First-principles data

Formula & Space group & Method & Result \\
\hline
InSeO4H & P-1, #2 & r2SCAN with spin–orbit coupling & r2SCAN band gap with spin-orbit coupling 4.24 eV \\
Ni3CuO4 & Cmmm, #65 & r2SCAN+U & ratio of bulk to shear moduli (K/G) 2.17; P-wave velocity V_P 6.82 km/s; transverse sound velocity 3.64 km/s; average acoustic velocity 4.07 km/s; θ_D 577 K; minimal lattice thermal conductivity (k_min) 1.8 W m⁻¹ K⁻¹ \\